Simulation summary

| formula | space group | case | theory | remark | result |
|---|---|---|---|---|---|
| aluminum | No. 225 | Fe_Al at the 1/2⟨110⟩ edge dislocation, Burgers vector 1/2⟨110⟩, line along ⟨112⟩, glide plane (111), one defect per 9.8 Å of line | GGA-PBEsol | the same calculation in r2SCAN missed its lab check | segregation energy to the dislocation, sign chosen so that positive means attraction 0.35 eV |
| the aqueous reaction H2O + GaCl2(PH2)(H2O) → PH3 + GaCl2(OH)(H2O) | - | undissociated molecules at 1 mol/L in pure water, no explicit solvent | PBE0-D3(BJ)/SMD//B3LYP-D4 | checked against only a few measurements | free energy of reaction ΔG_r (T = 25 °C) -0.9 kJ mol⁻¹ |
| orthorhombic (Pca2_1) HfO₂(001) ferroelectric capacitor with Ti-terminated TiN(111) electrodes at zero bias | - | 4 cation planes thick, rock-salt TiN strained to fit the film, abrupt single-domain model, polarization counted from cubic fluorite, at the interface that the polarization points away from | r2SCAN+rVV10 | not checked against measurements | interlayer spacing between the last cation layer of the film and the first electrode layer 2.77 Å; Δz_buckling (first electrode layer) 0.14 Å; area-normalized Bader charge of the adjacent half-electrode 6.31 e/nm²; average Bader charge of the film's outermost O atoms -1.40 e; maximum height of the film's O atoms above its outermost cation plane 1.67 Å |
| aqueous reaction Si(OH)₃-NH₂ + OH⁻ (Si–N scission, SiN_x cluster model) | - | 3 further explicit waters, etchant at 1 mol/L, associative path | ωB97M-V/SMD//B3LYP-D4 | this method missed its lab check | relative electronic energy of intermediate 3 (adduct, separated reactants as zero) -82.0 kJ mol⁻¹; electronic energy of the fourth transition structure (breaking of the Si–N bond) measured from the reactants at infinite separation -74.1 kJ mol⁻¹; electronic energy of the exit-channel complex relative to the separated-reactant asymptote -119.0 kJ mol⁻¹ |